Computed values

| Crystal | Symmetry | Method | Remark | Energy of formation [eV/atom] | measured |
|---|---|---|---|---|---|
| Ag2 Al1 Li1 | No. 123 | DFT (PBE) | - | -0.19 | - |
| Au1 Bi2 Pd1 Sn6 | No. 5 | r2SCAN+rVV10 | - | -0.07 | - |
| Li1 O2 P1 | No. 166 | MS2 | doubtful: it includes the strain energy of another functional's geometry | -1.07 | - |
| HgSiSb2 | P4/mmm | DFT (PBEsol) | - | 0.25 | - |
| δ′-niobium(III) nitride | - | DFT (PBE) | doubtful: it includes the strain energy of another functional's geometry | -1.13 | NbN (phase not stated): formation enthalpy = -56.2 kcal/mol (298 K) |
| C1 Ni1 Pt1 | No. 43 | DFT (PBE) | - | 0.44 | - |
| Co3 Pd1 | No. 166 | PET-OMat-S (machine-learned potential) | - | 0.08 | - |
| Cs2 Li3 O4 V1 | No. 72 | PBE+U | - | -2.01 | - |
| C4 Si3 Zr1 | No. 156 | r2SCAN+rVV10 | doubtful: it includes the strain energy of another functional's geometry | -0.21 | - |
| ordered Mo0.25W0.75 | No. 10 | SevenNet-0 (machine-learned potential) | - | -0.03 | - |
| Pt2Bi3P | P21 | PET-OMAD-S (machine-learned potential) | - | -0.26 | - |
| Hf1 S1 Se1 | No. 164 | r2SCAN+rVV10 | doubtful: it includes the strain energy of another functional's geometry | -1.71 | - |
| As2 Ga3 P1 | No. 44 | r2SCAN meta-GGA | doubtful: it includes the strain energy of another functional's geometry | -0.47 | - |
| cubic PSN | - | MACE-MPA-0 (machine-learned potential) | - | -2.39 | - |
| NaBiTi2O6 (BNT) | No. 225 | SevenNet-l3i5 (machine-learned potential) | - | -2.33 | - |
| Ag1 Al1 Cu1 Pt1 | No. 47 | optB88-vdW | - | -0.34 | - |